Computed values

MS-B86bl predicts that AuAgBiSe3 (#11) has a density of electronic states g(E) within roughly 0.4 eV on either side of the Fermi level of 0.380 states/eV per atom. BLYP predicts that Ge substituting for Si in WRu3Si2 (P4/mmm) (12.5% Ge) has a density of electronic states g(E) within roughly 0.4 eV on either side of the Fermi level of 0.451 states/eV per atom. rVV10 gives a P_Se center (site 3 of 7) in Zr2Pt2SSe7 (#156) (site fraction 1/21) a density of electronic states g(E) within roughly 0.4 eV on either side of the Fermi level of 0.183 states/eV per atom. DFT (PBEsol) predicts that a Ta_W center (site 5 of 5) in W5MoN6 (#156) (site fraction 1/20) has a density of electronic states g(E) within roughly 0.4 eV on either side of the Fermi level of 0.657 states/eV per atom. r2SCAN+SOC predicts that Ta5Si3N (P63/mcm) has a density of electronic states g(E) within roughly 0.4 eV on either side of the Fermi level of 0.351 states/eV per atom. DFT (PBEsol) gives a neutral V_Al center (site 3 of 4) in Sr2Zn3Al5 (#115) (30 atoms per supercell) (remark: doubtful) a density of electronic states g(E) within roughly 0.4 eV on either side of the Fermi level of 0.390 states/eV per atom. r2SCAN+rVV10 gives S substituting for Te (site 1 of 2) in NbW3Se6Te2 (P3m1) (1 in 8) a density of electronic states g(E) within roughly 0.4 eV on either side of the Fermi level of 0.246 states/eV per atom. DFT (r2SCAN) predicts that Fe3Co8Ga5 (#166) has a density of electronic states g(E) within roughly 0.4 eV on either side of the Fermi level of 0.478 states/eV per atom, a spin polarization around the Fermi energy of -13.79 % and a max. atomic spin moment ms of 2.995 μB. HSE12s predicts that an In_Ti center in ZrTi2Te6 (#162) (site fraction 1/6) has a density of electronic states g(E) within roughly 0.4 eV on either side of the Fermi level of 0.210 states/eV per atom. HISS gives a P_Se center (site 2 of 3) in Ta2PdSe6 (#12) (site fraction 1/18) a density of electronic states g(E) within roughly 0.4 eV on either side of the Fermi level of 0.144 states/eV per atom. r2SCAN+SOC predicts that HfGe (#225) has a density of electronic states g(E) within roughly 0.4 eV on either side of the Fermi level of 0.207 states/eV per atom. DFT (LDA) gives a Hf_Zr center in ZrIr5P (#123) (site fraction 1/4) a density of electronic states g(E) within roughly 0.4 eV on either side of the Fermi level of 0.613 states/eV per atom. DFT (PBEsol) predicts that a Ti_Sc center in Sc2IrCo (#123) (site fraction 1/16) has a density of electronic states g(E) within roughly 0.4 eV on either side of the Fermi level of 0.423 states/eV per atom, a spin polarization around the Fermi energy of 17.71 %, a total magnetic moment per cell of 2.423 μB and a max. atomic spin moment ms of 0.530 μB. HSEsol predicts that Ba5Au2Ga (I4/mcm) has a density of electronic states g(E) within roughly 0.4 eV on either side of the Fermi level of 0.841 states/eV per atom. WC predicts that Lu8CNO6 (#225) has a density of electronic states g(E) within roughly 0.4 eV on either side of the Fermi level of 0.271 states/eV per atom. rVV10 predicts that Au substituting for Pt in Pt3NiSe8 (R-3m) (1 in 12) has a density of electronic states g(E) within roughly 0.4 eV on either side of the Fermi level of 0.363 states/eV per atom.